Computed values

Si2Cl6 adsorbed on Si-terminated NiSi2(111) precovered with 15.6 Ni per nm², 1.15 nm² cell by rev-vdW-DF2 => shortest adsorbate-to-substrate Cl–Ni bond distance 2.36 Å, maximum Cl-Si bond length within the adsorbate 2.09 Å, intramolecular Si–Si bond length of the adsorbed species 2.36 Å